Q: What does r²SCAN+rVV10 give for VNi2Se3 (space group P2_1/m)?
A: The mean atomic volume is 18.2 Å3/atom.

Q: What does r²SCAN+rVV10 give for C18H16O5 (space group Cc)?
A: The mean atomic volume is 9.2 Å3/atom.